Calculated properties

formula; space group; functional; calculated band gap [eV]
NaPdAl4As2; R-3m; DFT-PBEsol; 0.00
PbHfS3; Cmcm; r2SCAN+rVV10; 1.55